Computed values

formula; symmetry; functional; bulk modulus [GPa]
Nb3Zn3N; Fd-3m; r2SCAN+rVV10; 190
ScNb3O9; C2/c; r²SCAN; 21
LaC2IO6; C2/c; r2SCAN+rVV10; 47
Be7Al8ReSi8N24; P1; r²SCAN; 218
Ba2Nb2TeO10; Pbca; r2SCAN+rVV10; 87
Sc8RuV7O32; C2; r²SCAN; 162
Nb2Mn; I4/mmm; r²SCAN; 209
W2O3(PO4)2; Pnma; r²SCAN; 48
Ca2Y3Te6; C2/m; r2SCAN+rVV10; 42
Bi2NiMnO6; P21/c; r²SCAN; 157
SrNdNi2Ge4; Amm2; r²SCAN; 91
thallium(I) arsenate (Tl3AsO4); P63; r2SCAN+rVV10; 16
Y3Si6N11; P4bm; r²SCAN; 153
Gd3ScO; Pm-3m; r²SCAN; 63
MnCo4Ga5; P4/mmm; r²SCAN; 154
Sr2CaAg; Pnma; r²SCAN; 19
PdAl31Bi16P16; C2; r2SCAN+rVV10; 66
NaAu9Zn3; C2/m; r²SCAN; 116
Sr8BeMn3Ge8O4S24; I-4; r²SCAN; 47
Rh2AuSn4; C2/m; r²SCAN; 107
Li5ScO4; P2/m; r²SCAN; 109
BaIrSi; P4/nmm; r2SCAN+rVV10; 38
NaPt3B; P6/mmm; r²SCAN; 173
CuGaGeTe4; I-4; r2SCAN+rVV10; 40